First-principles data

The (010) surface of Li13Zn11N12 [P1] was studied in PBEsol, where its γ_surf equals 1.05 J/m^2.
Within r2SCAN, the trigonal Ir₃Al₃Bi₄La₂O₁₈ (101̄0) surface [P3̄] is found to have a γ_surf of 1.29 J/m^2.
Within r2SCAN, the tetragonal Zr₄Sb₂O (110) surface [I4/mmm] is found to have a γ_surf of 0.92 J/m^2.
Within r2SCAN, the rhombohedral Pa₂CaCO₄ (112̄6) surface [R3̄m] is found to have a γ_surf of 1.09 J/m^2.
Within r2SCAN, the tetragonal Al₄Ba (110) surface [I4/mmm] is found to have a γ_surf of 0.93 J/m^2.
the monoclinic SnSr₃SeS₃ (130) surface [Cm] was studied in r2SCAN, where its γ_surf equals 0.50 J/m^2.
Within r2SCAN+rVV10, the hexagonal BeKAs (112̄2) surface [P6₃/mmc] is found to have a γ_surf of 0.69 J/m^2.
Within r2SCAN, the hexagonal Ta₂SiC (101̄1) surface [P6₃/mmc] is found to have a γ_surf of 2.35 J/m^2.
The (011) surface of Li3Ta8Ir8Al3Sn5 [Cm] was studied in r2SCAN (remark: may be polar), where its γ_surf equals 2.03 J/m^2.
the rhombohedral WTiC₂ (011̄2) surface [R3m] was studied in r2SCAN, where its γ_surf equals 3.03 J/m^2.
the orthorhombic Sn₃Zn₂CdN₆ (010) surface [Pna2₁] was studied in r2SCAN+rVV10, where its γ_surf equals 1.75 J/m^2.
the cubic Ga₂CoLi (331) surface [Fm3̄m] was studied in r2SCAN+rVV10, where its γ_surf equals 1.32 J/m^2.